Computed values

HSE predicts that the Sc-Cl pair (Sc_Zr–Cl_O) in baddeleyite (ZrO₂) (ground-state configuration in each charge state) (remark: its two charges lie on unlike sites or axes; not checked against measurements) has a (+2/0) charge transition level above the VBM at -1.5% hydrostatic volume change of 0.912 eV, a (+2/0) charge transition level above the VBM at +1.5% hydrostatic volume change of 0.926 eV, a CTL (+2/0) referenced to the valence band edge, +2% in-plane biaxial strain on (001) of 0.882 eV, a CTL (+2/0) referenced to the valence band edge at -1% strain, uniaxial loading along [100] of 0.931 eV and a CTL (+2/0) referenced to the valence band edge at +1% strain, uniaxial loading along [100] of 0.915 eV.
HSE gives the W-Al pair (W_Hf–Al_Hf) in ordered Hf₀.₅Zr₀.₅O₂ [Pc] (ordered alloy, ground-state structure in each charge state) (remark: the supercell may bias an open shell's anisotropy; not checked against measurements) a (0/-1) charge transition level above the VBM at -1.5% hydrostatic volume change of 3.906 eV, a (0/-1) charge transition level above the VBM at +1.5% hydrostatic volume change of 3.834 eV, a CTL (0/-1) referenced to the valence band edge, -2% in-plane biaxial strain on (001) of 3.899 eV, a CTL (0/-1) referenced to the valence band edge at -1% strain, uniaxial loading along [100] of 3.840 eV and a CTL (0/-1) referenced to the valence band edge at +1% strain, uniaxial loading along [100] of 3.892 eV.
HSE predicts that the Lu-F pair (Lu_Hf–F_O) in monoclinic HfO₂ [P2₁/c] (ground-state configuration in each charge state) (remark: the supercell may bias an open shell's anisotropy; not checked against measurements) has a (0/-1) charge transition level above the VBM at -1.5% hydrostatic volume change of 5.706 eV, a (0/-1) charge transition level above the VBM at +1.5% hydrostatic volume change of 5.616 eV, a CTL (0/-1) referenced to the valence band edge, -2% in-plane biaxial strain on (001) of 5.760 eV, a CTL (0/-1) referenced to the valence band edge, +2% in-plane biaxial strain on (001) of 5.562 eV, a CTL (0/-1) referenced to the valence band edge at -1% strain, uniaxial loading along [100] of 5.713 eV and a CTL (0/-1) referenced to the valence band edge at +1% strain, uniaxial loading along [100] of 5.591 eV.
HSE predicts that the F-Al pair (F_O–Al_Si) in sinoite (Si₂N₂O) (ground-state configuration in each charge state) (remark: the pair may not be bound; not checked against measurements) has a (0/-2) charge transition level above the VBM at -1.5% hydrostatic volume change of 4.876 eV, a (0/-2) charge transition level above the VBM at +1.5% hydrostatic volume change of 4.866 eV, a CTL (0/-2) referenced to the valence band edge, -2% in-plane biaxial strain on (001) of 4.920 eV, a CTL (0/-2) referenced to the valence band edge, +2% in-plane biaxial strain on (001) of 4.910 eV, a CTL (0/-2) referenced to the valence band edge at -1% strain, uniaxial loading along [100] of 4.875 eV and a CTL (0/-2) referenced to the valence band edge at +1% strain, uniaxial loading along [100] of 4.850 eV.
HSE predicts that the vacancy-In pair (Vac_Se–In_Zn) in zinc-blende ZnSe (ground-state configuration in each charge state) (remark: not checked against measurements) has a (+1/-1) charge transition level above the VBM at -1.5% hydrostatic volume change of 2.045 eV, a (+1/-1) charge transition level above the VBM at +1.5% hydrostatic volume change of 2.170 eV, a (+1/-1) transition level above the valence band maximum under +2% biaxial (001) in-plane strain, for the lowest-energy orientation of 2.041 eV and an ε(+1/-1) − E_VBM for the lowest-energy orientation under [110] uniaxial stress at +1% strain of 2.086 eV.
HSE gives Ir replacing Ge in rutile GeO₂ (ground-state configuration in each charge state) (remark: the supercell may bias an open shell's anisotropy; not checked against measurements) a (0/-1) charge transition level above the VBM at -1.5% hydrostatic volume change of 2.858 eV, a (0/-1) charge transition level above the VBM at +1.5% hydrostatic volume change of 2.757 eV, a CTL (0/-1) referenced to the valence band edge, -2% in-plane biaxial strain on (001) of 2.934 eV, a CTL (0/-1) referenced to the valence band edge, +2% in-plane biaxial strain on (001) of 2.713 eV, a CTL (0/-1) referenced to the valence band edge at -1% strain, uniaxial loading along [100] of 2.827 eV and a CTL (0/-1) referenced to the valence band edge at +1% strain, uniaxial loading along [100] of 2.796 eV.
HSE gives the vacancy-Ti pair (Vac_Si–Ti_Si) in 4H-SiC (ground-state configuration in each charge state) (remark: not checked against measurements) a (-2/-3) charge transition level above the VBM at -1.5% hydrostatic volume change of 2.713 eV, a (-2/-3) charge transition level above the VBM at +1.5% hydrostatic volume change of 2.698 eV, a CTL (-2/-3) referenced to the valence band edge, -2% in-plane biaxial strain on (001) of 2.836 eV, an ε(-2/-3) − E_VBM for the lowest-energy orientation under [100] uniaxial stress at -1% strain of 2.668 eV and an ε(-2/-3) − E_VBM for the lowest-energy orientation under [100] uniaxial stress at +1% strain of 2.631 eV.
HSE predicts that interstitial Fe in α-Al₂O₃ [R3̄c] (ground-state configuration in each charge state) (remark: the spin is unsure; the supercell may bias an open shell's anisotropy; not checked against measurements) has a (+2/+1) charge transition level above the VBM at -1.5% hydrostatic volume change of 4.710 eV, a (+2/+1) charge transition level above the VBM at +1.5% hydrostatic volume change of 4.625 eV, a CTL (+2/+1) referenced to the valence band edge, -2% in-plane biaxial strain on (001) of 4.791 eV, a CTL (+2/+1) referenced to the valence band edge, +2% in-plane biaxial strain on (001) of 4.308 eV, a CTL (+2/+1) referenced to the valence band edge at -1% strain, uniaxial loading along [100] of 4.692 eV and a CTL (+2/+1) referenced to the valence band edge at +1% strain, uniaxial loading along [100] of 4.601 eV.
HSE gives the Si-Fe pair (Si_Ga–Fe_Ga) in monoclinic Ga₂O₃ (ground-state configuration in each charge state) (remark: the pair may not be bound; the supercell may bias an open shell's anisotropy; its two charges lie on unlike sites or axes; not checked against measurements) a (+2/+1) charge transition level above the VBM at -1.5% hydrostatic volume change of 0.440 eV, a (+2/+1) charge transition level above the VBM at +1.5% hydrostatic volume change of 0.360 eV, a CTL (+2/+1) referenced to the valence band edge, -2% in-plane biaxial strain on (001) of 0.513 eV, a CTL (+2/+1) referenced to the valence band edge, +2% in-plane biaxial strain on (001) of 0.206 eV, a CTL (+2/+1) referenced to the valence band edge at -1% strain, uniaxial loading along [100] of 0.439 eV and a CTL (+2/+1) referenced to the valence band edge at +1% strain, uniaxial loading along [100] of 0.360 eV.
HSE gives Al on Si's site next to B on Si's site in α-quartz SiO2 [P3221] (in its lowest form at each charge) (remark: the pair may not be bound; the supercell may bias an open shell's anisotropy; not checked against measurements) a (-1/-2) charge transition level above the VBM at -1.5% hydrostatic volume change of 3.617 eV, a (-1/-2) charge transition level above the VBM at +1.5% hydrostatic volume change of 3.629 eV, a CTL (-1/-2) referenced to the valence band edge, -2% in-plane biaxial strain on (001) of 3.621 eV, a CTL (-1/-2) referenced to the valence band edge, +2% in-plane biaxial strain on (001) of 3.621 eV, an ε(-1/-2) − E_VBM for the lowest-energy orientation under [100] uniaxial stress at -1% strain of 3.631 eV and an ε(-1/-2) − E_VBM for the lowest-energy orientation under [100] uniaxial stress at +1% strain of 3.624 eV.
HSE predicts that the H-Sr pair (Hᵢ–Sr_La) in rhombohedral AlLaO₃ (ground-state configuration in each charge state) (remark: rough, as the host's stress is far from linear; the pair may not be bound; depends on the cell's size; not checked against measurements) has a (0/-2) charge transition level above the VBM at -1.5% hydrostatic volume change of 4.523 eV and a (0/-2) charge transition level above the VBM at +1.5% hydrostatic volume change of 4.450 eV.
HSE predicts that the vacancy-S pair (Vac_In–S_P) in ZB InP (ground-state configuration in each charge state) (remark: the spin is unsure) has a (0/-1) charge transition level above the VBM at -1.5% hydrostatic volume change of 0.380 eV, a (0/-1) charge transition level above the VBM at +1.5% hydrostatic volume change of 0.469 eV, a (0/-1) transition level above the valence band maximum under +2% biaxial (001) in-plane strain, for the lowest-energy orientation of 0.356 eV, an ε(0/-1) − E_VBM for the lowest-energy orientation under [110] uniaxial stress at -1% strain of 0.356 eV and an ε(0/-1) − E_VBM for the lowest-energy orientation under [110] uniaxial stress at +1% strain of 0.415 eV.
HSE predicts that Zn on Ga's site next to interstitial F in wurtzite GaN [P63mc] (in its lowest form at each charge) (remark: not checked against measurements) has a (0/-1) charge transition level above the VBM at -1.5% hydrostatic volume change of 1.337 eV, a (0/-1) charge transition level above the VBM at +1.5% hydrostatic volume change of 1.333 eV, a CTL (0/-1) referenced to the valence band edge, -2% in-plane biaxial strain on (001) of 1.083 eV, an ε(0/-1) − E_VBM for the lowest-energy orientation under [100] uniaxial stress at -1% strain of 1.309 eV and an ε(0/-1) − E_VBM for the lowest-energy orientation under [100] uniaxial stress at +1% strain of 1.385 eV.
HSE gives the vacancy-Sc pair (Vac_N–Sc_Al) in wurtzite AlN (ground-state configuration in each charge state) (remark: not checked against measurements) a (+1/0) charge transition level above the VBM at -1.5% hydrostatic volume change of 3.628 eV, a (+1/0) charge transition level above the VBM at +1.5% hydrostatic volume change of 3.623 eV, a CTL (+1/0) referenced to the valence band edge, -2% in-plane biaxial strain on (001) of 3.860 eV, a CTL (+1/0) referenced to the valence band edge, +2% in-plane biaxial strain on (001) of 3.403 eV, an ε(+1/0) − E_VBM for the lowest-energy orientation under [100] uniaxial stress at -1% strain of 3.675 eV and an ε(+1/0) − E_VBM for the lowest-energy orientation under [100] uniaxial stress at +1% strain of 3.555 eV.
HSE gives the vacancy-Y pair (Vac_O–Y_Hf) in zircon-type HfSiO₄ (ground-state configuration in each charge state) (remark: not checked against measurements) a (+1/-1) charge transition level above the VBM at -1.5% hydrostatic volume change of 3.632 eV, a (+1/-1) charge transition level above the VBM at +1.5% hydrostatic volume change of 3.706 eV, a CTL (+1/-1) referenced to the valence band edge, -2% in-plane biaxial strain on (001) of 3.636 eV, a CTL (+1/-1) referenced to the valence band edge, +2% in-plane biaxial strain on (001) of 3.692 eV, an ε(+1/-1) − E_VBM for the lowest-energy orientation under [100] uniaxial stress at -1% strain of 3.678 eV and an ε(+1/-1) − E_VBM for the lowest-energy orientation under [100] uniaxial stress at +1% strain of 3.699 eV.
HSE predicts that Ge on La's site next to interstitial O in hexagonal La2O3 [P-3m1] (in its lowest form at each charge) (remark: the pair may not be bound; the supercell may bias an open shell's anisotropy; not checked against measurements) has a (+2/+1) charge transition level above the VBM at -1.5% hydrostatic volume change of 0.735 eV, a (+2/+1) charge transition level above the VBM at +1.5% hydrostatic volume change of 0.979 eV, a CTL (+2/+1) referenced to the valence band edge, -2% in-plane biaxial strain on (001) of 0.737 eV, a CTL (+2/+1) referenced to the valence band edge, +2% in-plane biaxial strain on (001) of 0.938 eV, an ε(+2/+1) − E_VBM for the lowest-energy orientation under [100] uniaxial stress at -1% strain of 0.814 eV and an ε(+2/+1) − E_VBM for the lowest-energy orientation under [100] uniaxial stress at +1% strain of 0.832 eV.